DFT results

Calculations on ZrNa2Cs2S3Se (space group P1) (using the Cs2Ag2ZrS3Se cell parameters) with DFT (r2SCAN) yield a lowest optical phonon at the zone centre (negative if imaginary) of 28.51 cm⁻¹, a mean electronic relative permittivity of 3.611 and a long-wavelength refractive index (mean over directions) of 1.900.